First-principles data

At the ωB97M-V with measured sublimation enthalpies level, the reaction MoO2F2(g) + 8/3 BH3(g) → Mo(s) + 2/3 BF3(g) + 2 BH2OH(g) + H2(g) (remark: this method missed its lab check) shows a ΔrH(298 K) of -6.78 eV.

At the ωB97M(2) with measured sublimation enthalpies level, the reaction Rh(C2H4)2Cp(g) + 9 NH3(g) → Rh(s) + 9 HCN(g) + 31/2 H2(g) (remark: the same calculation in ωB97M-V missed its lab check) shows a ΔrH(298 K) of 14.95 eV.

According to ωB97M-V with measured sublimation enthalpies, the reaction Ru(acac)3(g) + 57/2 O3(g) → Ru(s) + 9 CO2(g) + 6 CO(g) + 57/2 O2(g) + 21/2 H2O(g) (acac: acetylacetonate) (remark: this method missed its lab check) has a ΔrH(298 K) of -111.38 eV.

At the ωB97M(2) with measured sublimation enthalpies and rev-vdW-DF2's formation energy of the solid level, the reaction RuH2(PF3)4(g) + Al(CH3)3(g) + 1/2 H2(g) → RuAl(s) + 4 PF3(g) + 3 CH4(g) (remark: the same calculation in ωB97M-V missed its lab check) shows a ΔrH(298 K) of -0.41 eV.